an isolated Zr adatom at the B-type step (triangular microfacet) on Al(111) was studied in r²SCAN+rVV10 (remark: the adatom is metastable, as it's lower once it enters or rearranges the surface), where its minimum Al distance at the step's foot equals 2.71 Å and its Hirshfeld spin moment, absolute value, at the step's foot equals 0.00 μ_B.